{"formula": "RhSe4", "sg": "P21/c", "xc": "r²SCAN+rVV10", "average Rh Bader charge [e]": 0.30, "average Se Bader charge [e]": -0.07}
{"formula": "PuBi2 intermetallic", "sg": "Cmcm, orthorhombic", "xc": "r²SCAN+rVV10", "average Pu Bader charge [e]": 1.20, "average Bi Bader charge [e]": -0.60}
{"formula": "K2BaBe2H8", "sg": "R-3m", "xc": "r2SCAN", "average K Bader charge [e]": 0.81, "average Ba Bader charge [e]": 1.53, "average Be Bader charge [e]": 1.62, "average H Bader charge [e]": -0.80}
{"formula": "BaSrIn2 intermetallic", "sg": "Pmm2, orthorhombic", "xc": "r2SCAN", "average Ba Bader charge [e]": 1.07, "average Sr Bader charge [e]": 1.28, "average In Bader charge [e]": -1.17}
{"formula": "FeMgP2O7", "sg": "P-1, triclinic", "xc": "r²SCAN+U", "average Mg Bader charge [e]": 1.79, "average Fe Bader charge [e]": 1.54, "average P Bader charge [e]": 3.89, "average O Bader charge [e]": -1.59}
{"formula": "Mg3HgS4", "sg": "P-43m", "xc": "r2SCAN", "average Mg Bader charge [e]": 1.68, "average Hg Bader charge [e]": 0.58, "average S Bader charge [e]": -1.40}
{"formula": "Ni4ZnGa3 intermetallic", "sg": "P4/mmm, tetragonal", "xc": "r2SCAN", "average Ni Bader charge [e]": -0.32, "average Zn Bader charge [e]": 0.29, "average Ga Bader charge [e]": 0.33}
{"formula": "C8H18Cl3FeN2O6", "sg": "C2, monoclinic", "xc": "r²SCAN+U+rVV10", "average N Bader charge [e]": -1.09, "average H Bader charge [e]": 0.27, "average Fe Bader charge [e]": 1.90, "average C Bader charge [e]": 0.63, "average O Bader charge [e]": -1.26, "average Cl Bader charge [e]": -0.70}
{"formula": "(C4H6O2N2)(C4H4O4)", "sg": "P-1", "xc": "r²SCAN+rVV10", "average C Bader charge [e]": 0.89, "average H Bader charge [e]": 0.30, "average O Bader charge [e]": -1.24, "average N Bader charge [e]": -1.34}
{"formula": "sodium bismuth uranium telluride (Na3Bi2UTe6)", "sg": "C2/m, monoclinic", "xc": "r²SCAN+rVV10", "average Na Bader charge [e]": 0.85, "average Bi Bader charge [e]": 0.89, "average U Bader charge [e]": 1.72, "average Te Bader charge [e]": -1.01}
{"formula": "TaMnFe intermetallic", "sg": "Imma, orthorhombic", "xc": "r2SCAN", "average Ta Bader charge [e]": 0.81, "average Mn Bader charge [e]": -0.27, "average Fe Bader charge [e]": -0.55}
{"formula": "CrScO2Cl2", "sg": "Pmm2, orthorhombic", "xc": "r²SCAN+U+rVV10", "average Sc Bader charge [e]": 2.06, "average Cr Bader charge [e]": 1.80, "average O Bader charge [e]": -1.30, "average Cl Bader charge [e]": -0.63}